clean Mo(110), reaction MoO2(acac)2 → C10H13MoO6* + H* (by C-H scission; MoO2(acac)2 = bis(acetylacetonato)dioxomolybdenum) at a full inhibitor layer of aniline (bound by aniline → C6H6N* + ½ H2; 2.6 per nm²), 1.54 nm² supercell | r2SCAN+rVV10 | reacting C-H distance at the transition state 1.70 Å | reacting H-Mo distance at the transition state 2.24 Å | reacting C-Mo distance at the transition state 3.80 Å